Calculated properties

When TlBiCoF6 (space group P3) is calculated with r2SCAN+U shifted to the HSE06 gap, the direct absorption onset at α = 1 μm⁻¹ is 4.96 eV, the calculated E_onset − Eg is 0.20 eV, the direct absorption onset at α = 10 μm⁻¹ is 5.71 eV, the linear absorption coefficient (direct transitions, 589 nm) is 0.00 per μm and the theoretical maximum power conversion efficiency of a 0.5 μm thick solar cell from direct absorption is 0.0 %.
We ran r2SCAN+U shifted to the HSE06 gap on Li4FeSbTe2O12 (space group P1) and found that its direct absorption onset at α = 1 μm⁻¹ is 3.85 eV, its calculated E_onset − Eg is 0.46 eV, its direct absorption onset at α = 10 μm⁻¹ is 4.10 eV, its linear absorption coefficient (direct transitions, 589 nm) is 0.00 per μm and its theoretical maximum power conversion efficiency of a 0.5 μm thick solar cell from direct absorption is 0.3 %.